According to TM, BaAu<sub>2</sub>Sn<sub>2</sub> [P2<sub>1</sub>/m, monoclinic] has a formation enthalpy of -0.6 eV atom⁻¹.
According to r2SCAN, HfPt2B2 [I4/mmm] has a formation enthalpy of -0.6 eV atom⁻¹.
At the PBEsol level, Ru<sub>4</sub>Zr<sub>3</sub>Ge [Im-3m, cubic] shows a formation enthalpy of -0.6 eV atom⁻¹.
At the WC level, Mg<sub>2</sub>SeTe [R3m, rhombohedral] shows a formation enthalpy of -1.0 eV atom⁻¹.